Calculated properties

Within r2SCAN meta-GGA, LaAu4Si2 (Cmmm) is found to have an average volume per atom of 19.1 Å3/atom.